Within r²SCAN+rVV10, HgGaCl (P-1) is found to have a formation energy of -0.51 eV atom⁻¹.
ZnAl2Se2S2 (C2) was studied in r2SCAN, where its root mean square displacement (RMSD) of Se along the crystallographic a axis at 298 K equals 0.098 Å, its rms displacement u_rms of Se along [010] at T = 298 K equals 0.097 Å, its rms thermal displacement of Se atoms parallel to c at 298 K equals 0.093 Å, its root mean square displacement (RMSD) of S along the crystallographic a axis at 298 K equals 0.090 Å, its rms displacement u_rms of S along [010] at T = 298 K equals 0.097 Å and its rms thermal displacement of S atoms parallel to c at 298 K equals 0.098 Å.